Computed values

| Compound | Symmetry | Case | Method | Remark | Result |
|---|---|---|---|---|---|
| wurtzite AlN | - | substitutional carbon on the nitrogen site adjacent to substitutional titanium on the aluminum site (CN–TiAl), charge +1, spin 1/2, about C3v symmetry, nucleus: Al with 3 N at 1.87 to 1.89 Å and 1 C at 1.98 Å, 1.98 Å from the atom with the most spin, mean of 3 alike | PBEsol on HSE06 geometries | the isotropic part lacks core polarization | ²⁷Al Fermi contact coupling A_iso -16.1 MHz; ²⁷Al anisotropic hyperfine constant b (A∥ = a + 2b) 1.77 MHz |
| an O vacancy near the interface of amorphous Al2O3 on amorphous SiO2 | - | 6.1 Å into the amorphous SiO2 from interface 1, total charge 0, reaction: among the atoms of Si-Si + HF, a step that breaks F-H and forms Si-H and Si-F | RPBE | one path at one site in one model; may include a change elsewhere in the stack; not checked against measurements | E_FS − E(site⁰) − E(HF, gas) -3.49 eV |
| bixbyite In₂O₃ | Ia3̄ | substitutional tellurium on the oxygen site (TeO), M_tot = 0 μ_B at q = +6, M_tot = 1 μ_B at q = +5, metastable state at q = +6 | HSE | it has rearranged away from the named sites; a lower state was found; one charge is never the lowest (negative U); an unsure charge correction; such values missed their lab check | E_rel (q = +6, from the q = +5 geometry) 1.63 eV |
| free-standing (112) slab of tetragonal (P42/nmc) HfO₂ with 8 cation layers | - | hkl in the 3.6 × 3.6 × 5.2 Å cell setting, NH-for-O substitution at 3 per 36 Å² on each face | r2SCAN+rVV10 | not checked against measurements; the bare film is only metastable; sensitive to the arrangement of H | ΔIP vs. bare film (bulk VBM reference, mean of both surfaces) -0.75 eV |
| shorted Hf₀.₅Zr₀.₅O₂-based FeCAP (Pca21 phase, (111) orientation) with Ir(111) electrodes | - | 6 cation planes thick, ordered alloy, fcc Ir strained to fit the film, abrupt single-domain model, polarization counted from cubic fluorite, with 1/2 O removed and 1/2 N added for each outermost cation at its top interface, polarized toward the top interface | RPBE on r2SCAN+rVV10 geometries | not checked against measurements; includes any change in the interface's reconstruction | energy change from the stoichiometric interface (relative to O2 and N2 at 0 K, uncorrected) 2.62 eV per O replaced |
| cubic Y2O3 | Ia-3 | F on O's site next to Zr on Y's site, charge -1, spin 1/2, on the Y site with 6 O at a mean 2.28 Å, about C1 symmetry, nucleus: Zr with 5 O at 2.07 to 2.44 Å, part of the defect, 3.94 Å from the atom with the most spin | HSE | hardly checked against measurements for such a metal; the isotropic part is numerically unsure by about 3 MHz; the isotropic part lacks core polarization | A(⁹¹Zr) principal value (smallest in magnitude) -0.12 MHz; A(⁹¹Zr) principal value (middle in magnitude) -0.38 MHz; ⁹¹Zr hyperfine interaction tensor eigenvalue of greatest magnitude -0.82 MHz |
| cubic GaAs | - | substitutional tin on the arsenic site (SnAs), total magnetization (μB): 1 for q = 0, 0 for q = -1 | DD-r2SCAN | such values missed their lab check | accepting-mode phonon energy ħΩ for charge state 0, along the 0/-1 configuration coordinate 15 meV; E_rel (q = -1, from the q = 0 geometry) 0.13 eV; Huang–Rhys factor S for relaxation in charge state -1 from the geometry of charge state 0 6.5; accepting-mode phonon energy ħΩ for charge state -1, along the 0/-1 configuration coordinate 20 meV; photoluminescence linewidth at 0 K for recombination of a conduction-band electron with the defect in charge state 0 0.14 eV |
| wurtzite GaN | P63mc | B on Ga's site next to Ca on Ga's site, net spin 1 μB at charge 0 and 0 μB at charge -1 | DD-r2SCAN + one-dimensional multiphonon theory with HSE06 coupling | from an extrapolated curve; near or past the s-wave limit, so it only shows fast capture; such values missed their lab check badly, and real capture can be far faster | hole capture cross section by direct multiphonon emission at 300 K for the defect in charge state -1 1.2e-14 cm² |
| H transfer from adsorbed CH₃CCH₂ to the Si/Ti-terminated C54-TiSi₂(131) surface (unit cell with a < b < c) to give CH₃CCH* and H* | - | - | RPBE//rev-vdW-DF2 | not checked against measurements | energy of reaction with all species adsorbed separately -0.28 eV |
| free-standing (101) slab of tetragonal (P42/nmc) Hf₀.₅Zr₀.₅O₂ with 6 cation layers | - | indexed on a 3.6 × 3.6 × 5.2 Å cell, Hf and Zr in alternate planes, bare, doped with 1 N for O and 1 F for O per 45 Å² cell, dopants in the outermost cation layer | r2SCAN on r2SCAN+rVV10 geometries | the same calculation in r2SCAN+rVV10 missed its lab check; the doped film is only metastable; the doped film is only metastable with the dopants in the middle | seg. energy w.r.t. film centre (negative = favourable) -0.851 eV per N |
| amorphous InGaZnO₄ generated with a cooling rate of 3 K/ps | - | O atom (neighbours Ga at 1.89 Å (which has 5 O), Zn at 1.95 Å (4 O), In at 2.16 Å (6 O)), melt-quench model no. 8, without defects, 1 eV smearing, energy calibration from the experimental ZnO peak position | r2SCAN with a full core hole | not checked against measurements; a learned potential made the glass | O K-edge XANES peak height (absolute cross section, peak 1 of 3) 0.96 Mb; O K-edge XANES peak height (absolute cross section, 2nd of 3 peaks) 0.90 Mb; O K-edge absorption cross section at the 3rd of 3 peaks 0.39 Mb |
| a bilayer of SnSSe (S-Sn-Se from the bottom) on SnS2 midway between AbC AbC and AbC BcA stacking | - | sites lettered from the bottom, anions in capitals, strained to a common lattice | HSE06-D3(BJ) on r2SCAN+rVV10 geometries | not checked against measurements | out-of-plane potential difference (top minus bottom, in vacuum) 317.7 mV |
| RuCl₂(CO)₃ + Al(CH₃)₃ → Ru(CH₃)Cl(CO)₃ + Al(CH₃)₂Cl (gas-phase ligand exchange) | - | - | ωB97M-V//ωB97X-D3(BJ) | not checked against measurements | heat of reaction ΔH at 298 K -89.2 kJ/mol; molar Gibbs energy change on reaction at 100 °C and a pressure of 1 bar -91.3 kJ/mol; molar Gibbs energy change on reaction at 200 °C and a pressure of 1 bar -92.1 kJ/mol; molar Gibbs energy change on reaction at 300 °C and a pressure of 1 bar -92.9 kJ/mol; molar Gibbs energy change on reaction at 400 °C and a pressure of 1 bar -93.7 kJ/mol |
| amorphous In-Ga-Zn-O (In:Ga:Zn = 1:3:6) | - | O atom (bonded to 1 In, 1 Ga and 2 Zn; 3.88 Å from the defect) at an O vacancy (charge +2; the missing O was bonded to 2 Ga and 1 Zn; nearest metals Ga at 1.8 Å, Zn at 1.9 Å, Ga at 2.7 Å, In at 3.1 Å and Zn at 3.1 Å) | r²SCAN | such values missed their lab check; a learned potential made the glass | electric quadrupole coupling constant C_Q of the O-17 nucleus 1.41 MHz; electric-field-gradient (EFG) asymmetry η 0.57 |
| SiO2 on Si3N4 | - | Si atom (bonded to 3 N at 1.72 to 1.79 Å and 1 Si at 2.29 Å; bonded to the added Si; 6.2 Å into the amorphous Si3N4 from the interface) at interstitial Si (charge -2; 5.8 Å into the amorphous Si3N4 from the interface) in a stack | HSE06 ΔSCF | atoms' shifts narrowly missed their lab check; one small model of the interface; includes a wider rearrangement of the stack; a bond of the stack has broken; the frozen core made Si's shifts 12% too large in test molecules | Si 2p chemical shift relative to the same atom in the absence of the defect -1.67 eV |
| near-interface Ge vacancy in SiO₂/Ge(001) | - | 0.8 Å into the Ge from interface 1, at a site bonded to 2 Ge + 2 O, Fermi level at the VBM of Ge, against Ge | HSE | one site in one model; includes a wider rearrangement of the stack; the carrier is trapped on other atoms nearby; not converged with the cell's size; not checked against measurements | formation energy for a defect charge of -1 2.67 eV |